* a-InZnO (In:Zn = 2:1), O atom (bonded to 3 In and 1 Zn; 3.71 Å from the defect) at an O vacancy holding one H (charge +1; as H on metal; the missing O was bonded to 3 In and 1 Zn; nearest metals In at 2.0 Å, Zn at 2.2 Å, In at 2.2 Å, In at 2.7 Å and Zn at 3.3 Å): r²SCAN (remark: not checked against measurements; a learned potential made the glass; without the cell's charged background, about 0.2 eV higher per unit of positive charge; with the core hole its sign may differ) initial-state O 1s binding energy relative to the average for oxygen in the defect-free film 0.47 eV, initial-state oxygen 1s core-electron binding energy minus that of the same atom without the defect -0.03 eV
* a-GaZnO (Ga:Zn = 2:1), O atom (bonded to 2 Ga and 1 Zn; 1.62 Å from the defect) at interstitial H (charge +1; as a hydroxyl; nearest metals Ga at 2.4 Å, Zn at 2.5 Å, Zn at 2.6 Å, Ga at 2.7 Å and Ga at 3.0 Å): r²SCAN (remark: not checked against measurements; a learned potential made the glass; includes a lasting rearrangement of the glass; without the cell's charged background, about 0.2 eV higher per unit of positive charge; with the core hole its sign may differ) initial-state O 1s binding energy relative to the average for oxygen in the defect-free film -0.27 eV, initial-state oxygen 1s core-electron binding energy minus that of the same atom without the defect 0.02 eV
* a-In–Ga–Zn–O with cation ratio In:Ga:Zn = 2:3:1, O atom (bonded to 1 In and 2 Ga; 3.62 Å from the defect) at an O vacancy (charge 0; the missing O was bonded to 1 In and 2 Ga; nearest metals Ga at 1.6 Å, Ga at 1.6 Å, In at 2.3 Å, Ga at 3.5 Å and Ga at 3.8 Å): r²SCAN (remark: not checked against measurements; a learned potential made the glass; with the core hole its sign may differ) initial-state O 1s binding energy relative to the average for oxygen in the defect-free film -0.30 eV, initial-state oxygen 1s core-electron binding energy minus that of the same atom without the defect -0.07 eV
* a-InGaO (In:Ga = 1:2), O atom (bonded to 1 In and 2 Ga; 3.61 Å from the defect) (the lower in shift of 2 such) at an O vacancy with one H 2.7 Å away (charge -1; as H on metal; the missing O was bonded to 1 In and 2 Ga; the metals nearest to the vacant site are Ga at 0.8 Å, In at 2.3 Å, Ga at 2.8 Å, Ga at 3.2 Å and Ga at 3.5 Å): r²SCAN (remark: not checked against measurements; a learned potential made the glass; metals trap two of the electrons, and in HSE06 such forms are almost never as stable as charge +1; without the cell's charged background, about 0.2 eV higher per unit of positive charge; with the core hole its sign may differ) initial-state O 1s binding energy relative to the average for oxygen in the defect-free film -0.39 eV, initial-state oxygen 1s core-electron binding energy minus that of the same atom without the defect 0.10 eV